Simulation summary

Crystal & Symmetry & System & measured & Functional & Remark & Result \\
\hline
tetragonal LaSc$_2$In$_3$ & No. 123 & (101) facet, 10.3 Å thin film & - & v2-sregTM & - & work function φ 3.55 eV \\
La$_2$Ni$_3$Si$_2$ & - & film with its surfaces parallel to the (001) planes, thickness ≈ 12 Å, indices referred to the ordered cell & - & GGA-PBEsol & - & work function φ 3.79 eV \\
InGaO2 & R-3m & (11-20) surface, 7.5 Å film & - & HSE06 hybrid DFT & doubtful: it includes the strain energy of another functional's geometry & specific surface energy 1.29 J/m² \\
Nb & Cccm & (001) surface, 7.2 Å film & Nb (Im-3m): mean surface energy = 2.1 J/m² (high temperature, printed temperature unit doubtful) & PET-OMat-S (machine-learned potential) & - & specific surface energy 1.82 J/m² \\
Hf3TiSe6Te2 & P2/m & Sb substituting for Se (next to 3 Hf), 1 in 24 & - & optB88-vdW & - & DOS within ~0.4 eV of E$_F$ 0.341 states/eV per atom \\
TaNb5Ir2 & P-4m2 & neutral Nb-on-Ir antisite, 32-atom cell & - & GGA-PBEsol & - & DOS within ~0.4 eV of E$_F$ 0.746 states/eV per atom \\
Rh2InP & Pmmn & (100) surface, 3.5 Å film & - & r2SCAN meta-GGA & - & work function φ 4.55 eV \\
tetragonal InGaWO$_6$ & No. 113 & (100) facet, 4.7 Å thin film & - & mBEEF & - & ionization potential 8.01 eV \\
Rb2ZrCl4Br2 & I4/m & (101) surface, 17.9 Å film & - & DFT-LDA & - & E$_{vac}$ − E$_{CBM}$ 3.70 eV \\
orthorhombic CaAg$_2$Ga & No. 62 & - & - & MS-B86bl & - & DOS within ~0.4 eV of E$_F$ 0.347 states/eV per atom \\
orthorhombic Ag$_3$SiTe$_4$ & No. 31 & - & - & HSE03 & - & DOS within ~0.4 eV of E$_F$ 0.491 states/eV per atom \\
tetragonal Hf$_4$InSn & No. 124 & (101) facet, 8.6 Å thin film & - & GGA-PBEsol & - & work function φ 3.90 eV \\
Pd3Se & Cmcm & (110) surface, 13.6 Å film & - & BLYP & - & work function φ 4.46 eV \\
monoclinic PdAu$_3$Cu$_3$Sn$_5$ & No. 8 & $\mathrm{v_{Sn}}$ (q = 0) (site 1 of 5), 36-atom supercell & - & r2SCAN meta-GGA & - & displacement d$_{max}$ of the most displaced host atom 2.326 angstrom \\
trigonal SrPb$_2$Te$_3$ & No. 164 & - & - & GGA-PBEsol & - & calculated E$_g$ (direct) 1.123 eV \\
Pd3Au4AgSn8 & P-3m1 & neutral Ag-on-Au antisite (next to 1 Ag, 1 Pd and 6 Sn), 48-atom cell, from the pure elements & - & SOGGA & doubtful: it includes the strain energy of another functional's geometry & formation energy 0.47 eV \\